{"compound": "ordered Hf0.5Zr0.5O2", "space_group": "Pc, #7", "system": "W substituting for Hf complexed with Si substituting for Hf, polar orthorhombic phase, Hf and Zr in alternate (001) planes, charge +1, spin 1/2, about C1 symmetry, nucleus: W with 7 O at 1.87 to 2.36 Å, part of the defect and with the most spin", "method": "HSE06", "remark": "transition-metal guests' couplings missed their lab check; much of the isotropic part may be the PAW potential's error; the PAW potential made test molecules' isotropic parts too large; the orbital term is left out, and may be large; the isotropic part lacks core polarization; in a test radical the isotropic part was over 25% off the all-electron value", "isotropic hyperfine parameter a for ¹⁸³W [MHz]": -182}
{"compound": "monoclinic hafnium dioxide", "system": "W substituting for Hf complexed with S substituting for O, charge 0, spin 1, on the O site with 3 Hf at a mean 2.08 Å, about C1 symmetry, nucleus: W with 6 O at 2.07 to 2.18 Å and 1 S at 2.28 Å, part of the defect and with the most spin", "method": "DD-PBE0 on HSE06 geometries", "remark": "transition-metal guests' couplings missed their lab check; much of the isotropic part may be the PAW potential's error; the PAW potential made test molecules' isotropic parts too large; the orbital term is left out, and may be large; the isotropic part lacks core polarization", "isotropic hyperfine parameter a for ¹⁸³W [MHz]": -180}